DFT results

bare (110) face of NiAl, surface Ni atom (bonded to 6 Al and 4 Ni, and to Sn of the adsorbate; 0.2 Å below the adsorbate-free surface's top heavy atom) beside reacted SnCl4 (split into Cl3Sn (on Al and Ni) and Cl (on Al and Ni)), coverage 1.08 per nm² by PBEsol ΔSCF on r2SCAN+rVV10 geometries (remark: its lab check passed, but had no case like this; other products may be lower) -> Ni 2p3/2 core-electron binding energy (CEBE) from E_F on a scale anchored to one measured line 853.02 eV, nickel 2p3/2 core-electron binding energy shift (ΔCEBE) from the same level in the substrate 0.15 eV
bare NiSi(010), in the setting Pnma, whose b is the shortest axis, surface Ni atom (bonded to 3 Si, and to N of the adsorbate; 0.2 Å above the adsorbate-free surface's top heavy atom) beside reacted NF3 (split into N (on Ni and Si) and 3 × F (on Si)), coverage 0.89 per nm² by r2SCAN ΔSCF on r2SCAN+rVV10 geometries (remark: its lab check passed, but had no case like this; the thin slab distorts; the surface is metastable, as it has a lower form; its calibration, in a metal, may not carry over; other products may be lower) -> Ni 2p3/2 core-electron binding energy (CEBE) from E_F on a scale anchored to one measured line 852.59 eV